DFT results

compound, symmetry, theory, result, measured
Tl2HgTe4, I-42d, r2SCAN+rVV10, ρ 7.54 g/cc; cohesive energy 2.37 eV atom⁻¹; DOS(EF) 0.02 per eV per atom, -
arsenic(II) sulfide (As4S4), C2/c, r2SCAN+D4, ρ 3.50 g/cc; energy above the lowest-energy combination of other phases -7 meV atom⁻¹, "As4S4 (α, P21/c): density = 3.51 g/cm³ (293 K)"
Te2S, C2, r2SCAN+rVV10, ρ 5.31 g/cc; cohesive energy 2.68 eV atom⁻¹, -
Ni3Be4B3, P6_3mc, GGA-PBE, ρ 5.13 g/cc; cohesive energy 4.97 eV atom⁻¹; DOS(EF) 0.21 per eV per atom, -
ZIS (ZnIn2S4), I-42d, GGA-PBE, ρ 4.17 g/cc; energy above the lowest-energy combination of other phases 56 meV atom⁻¹; cohesive energy 3.15 eV atom⁻¹, "ZnIn2S4 ((III)a layered polytype, R3m): density = 4.38 g/cm³"
CoSn2, I4/mcm, r²SCAN, ρ 9.11 g/cc; DOS(EF) 0.47 per eV per atom, -
Ti6RuCu3, P4mm, r2SCAN+rVV10, ρ 6.57 g/cc; energy above the lowest-energy combination of other phases 20 meV atom⁻¹; cohesive energy 5.10 eV atom⁻¹; DOS(EF) 0.62 per eV per atom, -
KBaNbO4, C2/m, r²SCAN, ρ 4.30 g/cc; cohesive energy 5.81 eV atom⁻¹, -
LaCrC2, Cc, r²SCAN, ρ 6.01 g/cc; cohesive energy 5.83 eV atom⁻¹; DOS(EF) 0.24 per eV per atom, -
KFe3CrO7, P3, r²SCAN, ρ 3.95 g/cc; cohesive energy 5.02 eV atom⁻¹, -
8H-silicon carbide, -, r²SCAN, ρ 3.22 g/cc; energy above the lowest-energy combination of other phases -300 meV atom⁻¹; cohesive energy 6.44 eV atom⁻¹, "SiC (hexagonal, P63mc): density = 3211 kg/m³ (298 K); SiC (phase not stated): cohesive energy = 1185 kJ/mol"
γ-Nb4N3, I4/mmm, r²SCAN, ρ 8.25 g/cc; energy above the lowest-energy combination of other phases 77 meV atom⁻¹; cohesive energy 6.86 eV atom⁻¹; DOS(EF) 0.35 per eV per atom, "NbN0.75 (alloy, γ, I4/mmm): density = 8.32 g/cm³ (pycnometric)"
Rb2Pd3Se4, Fmmm, r²SCAN, ρ 5.41 g/cc; energy above the lowest-energy combination of other phases -67 meV atom⁻¹; cohesive energy 3.49 eV atom⁻¹, -
GdTiN2, R-3m, GGA-PBE, ρ 8.01 g/cc; energy above the lowest-energy combination of other phases 106 meV atom⁻¹; cohesive energy 6.41 eV atom⁻¹; DOS(EF) 0.34 per eV per atom, -
Pa2U, P6_3/mmc, GGA-PBE, ρ 16.66 g/cc; energy above the lowest-energy combination of other phases 178 meV atom⁻¹; cohesive energy 6.54 eV atom⁻¹; DOS(EF) 2.88 per eV per atom, -
CsAu3S2, P-3m1, r²SCAN, ρ 7.26 g/cc; energy above the lowest-energy combination of other phases -35 meV atom⁻¹; cohesive energy 3.38 eV atom⁻¹, -